1. reduced-density amorphous InGaZnO4 (ρ = 4.75 g cm⁻³), O atom (of a hydroxyl; neighbours Ga at 1.82 Å (which has 4 O), In at 2.24 Å (6 O); H at 1.006 Å; 1.01 Å from the defect) at interstitial H (charge -1; as a hydroxyl; nearest metals Ga at 2.4 Å, In at 2.5 Å, In at 2.6 Å, In at 2.8 Å and Ga at 3.0 Å): LAK on r²SCAN geometries (remark: such values missed their lab check; a learned potential made the glass; it may ionize in a larger cell; metals trap two of the electrons, and in HSE06 such forms are almost never as stable as charge +1) ¹⁷O quadrupolar coupling constant C_Q 5.30 MHz, quadrupolar asymmetry parameter η_Q 0.86
2. amorphous phase of In-Ga-Zn-O with 1:3:6 cation stoichiometry, O atom (bonded to 1 Ga and 2 Zn; to 1 Ga and 3 Zn without the defect; 3.10 Å from the defect) at interstitial H (charge +1; as a hydroxyl; nearest metals Zn at 2.5 Å, Zn at 2.5 Å, In at 2.7 Å, Ga at 2.9 Å and Zn at 3.0 Å): DFT-r2SCAN (remark: such values missed their lab check; a learned potential made the glass; the structure isn't a minimum in HSE06) ¹⁷O quadrupolar coupling constant C_Q 3.74 MHz, quadrupolar asymmetry parameter η_Q 0.17
3. amorphous In2O3, O atom (bonded to 4 In at 2.05 to 2.42 Å), defect-free, quenched sample 1: DFT-r2SCAN (remark: such values missed their lab check; a learned potential made the glass) ¹⁷O quadrupolar coupling constant C_Q 1.58 MHz, quadrupolar asymmetry parameter η_Q 0.86
4. amorphous phase of In-Ga-Zn-O with 2:1:1 cation stoichiometry, O atom (bonded to 1 In, 1 Ga and 1 Zn; 2.91 Å from the defect) at an O vacancy holding one H (charge -1; as H on metal; the missing O was bonded to 1 In and 2 Ga; nearest metals Ga at 1.9 Å, In at 2.0 Å, Ga at 2.7 Å, Zn at 3.1 Å and Zn at 3.3 Å): LAK on r²SCAN geometries (remark: such values missed their lab check; a learned potential made the glass; it may ionize in a larger cell; metals trap two of the electrons, and in HSE06 such forms are almost never as stable as charge +1) ¹⁷O quadrupolar coupling constant C_Q 4.94 MHz
5. Ga2O3 in the amorphous state, O atom (bonded to 3 Ga at 1.86 to 1.89 Å), non-defective cell, melt-quench realization 3: LAK on r²SCAN geometries (remark: such values missed their lab check; a learned potential made the glass) ¹⁷O quadrupolar coupling constant C_Q 5.04 MHz
6. amorphous phase of In-Ga-Zn-O with 2:3:1 cation stoichiometry, O atom (bonded to 1 In, 1 Ga and 1 Zn; 2.78 Å from the defect) at an O vacancy holding two H (charge 0; as two H on metals; the missing O was bonded to 2 In, 1 Ga and 1 Zn; nearest metals In at 1.8 Å, Ga at 2.1 Å, Zn at 2.4 Å, In at 2.4 Å and In at 3.4 Å): DFT-r2SCAN (remark: such values missed their lab check; a learned potential made the glass) ¹⁷O quadrupolar coupling constant C_Q 5.64 MHz, quadrupolar asymmetry parameter η_Q 0.50
7. amorphous In-Ga-Zn oxide (In:Ga:Zn = 3:2:1), O atom (bonded to 1 In and 2 Ga at 1.81 to 2.16 Å), defect-free, quenched sample 1: HSE06 on r²SCAN geometries (remark: such values missed their lab check; a learned potential made the glass; the sign means little, as η is near 1) ¹⁷O quadrupolar coupling constant C_Q 4.12 MHz
8. amorphous In-Zn mixed oxide with a molar In-to-Zn ratio of 5:1, O atom (bonded to 4 In at 2.10 to 2.46 Å), non-defective cell, melt-quench realization 2: LAK on r²SCAN geometries (remark: such values missed their lab check; a learned potential made the glass) ¹⁷O quadrupolar coupling constant C_Q -1.73 MHz
9. amorphous Ga-Zn mixed oxide with a molar Ga-to-Zn ratio of 5:1, O atom (bonded to 2 Ga and 1 Zn at 1.81 to 2.07 Å), non-defective cell, melt-quench realization 2: LAK on r²SCAN geometries (remark: such values missed their lab check; a learned potential made the glass) ¹⁷O quadrupolar coupling constant C_Q -4.04 MHz
10. amorphous In-Zn mixed oxide with a molar In-to-Zn ratio of 1:1, O atom (bonded to 2 In and 2 Zn; 2.78 Å from the defect) at an O vacancy (charge 0; the missing O was bonded to 2 In and 3 Zn; nearest metals Zn at 1.7 Å, In at 2.0 Å, Zn at 2.2 Å, Zn at 2.6 Å and In at 2.6 Å): DFT-r2SCAN (remark: such values missed their lab check; a learned potential made the glass) ¹⁷O quadrupolar coupling constant C_Q -2.41 MHz, quadrupolar asymmetry parameter η_Q 0.47
11. amorphous In-Ga-Zn oxide (In:Ga:Zn = 1:1:2), O atom (bonded to 1 In, 1 Ga and 2 Zn; 3.67 Å from the defect) at an O vacancy holding two H (charge 0; as two H on metals; the missing O was bonded to 1 In and 3 Zn; nearest metals Zn at 1.8 Å, In at 2.1 Å, Zn at 2.1 Å, Zn at 2.6 Å and Zn at 3.5 Å): LAK on r²SCAN geometries (remark: such values missed their lab check; a learned potential made the glass; the sign means little, as η is near 1) ¹⁷O quadrupolar coupling constant C_Q -1.83 MHz